Simulation summary

Q: What does r2SCAN give for MgTi2O2(PO4)2 (P21/c)?
A: The maximum phonon frequency is 1219 cm⁻¹, the highest long-wavelength LO phonon frequency ωLO is 1219 cm⁻¹, the average phonon frequency ⟨ω⟩ is 491 cm⁻¹, the Debye characteristic temperature from the first moment of the phonon spectrum is 942 K, the widest gap in the phonon density of states is 131 cm⁻¹ and the zero-point energy correction is 91.4 meV/atom.